{"formula": "CoB", "sg": "Pnma", "xc": "r²SCAN", "shear modulus G [GPa]": 164, "Young's modulus of elasticity [GPa]": 422}
{"formula": "tetragonal NbSiO4", "sg": "I41/amd", "case": "(100)-oriented surface", "xc": "r²SCAN", "surface formation energy [J/m^2]": 0.85}
{"formula": "monoclinic AgGa(SO4)2", "sg": "C2/m", "xc": "r²SCAN+rVV10", "compression modulus [GPa]": 64}
{"formula": "rhombohedral Ge3Te4", "sg": "R-3m", "xc": "r²SCAN+D4", "shear modulus G [GPa]": 8, "Young's modulus of elasticity [GPa]": 22}
{"formula": "triclinic Ba4Bi2O9", "sg": "P-1", "case": "(02-1)-oriented surface", "xc": "r²SCAN", "surface formation energy [J/m^2]": 0.61}
{"formula": "Ni2PtGa", "sg": "P4/mmm", "xc": "r²SCAN", "formation energy [eV atom⁻¹]": -0.39}
{"formula": "trigonal SrMg2N2", "sg": "P-3m1", "case": "(10-11)-oriented surface", "xc": "r²SCAN", "ionization potential (IP) [eV]": 3.00}
{"formula": "orthorhombic Y3Au", "sg": "Pnma", "xc": "r²SCAN", "shear modulus G [GPa]": 21, "Young's modulus of elasticity [GPa]": 56}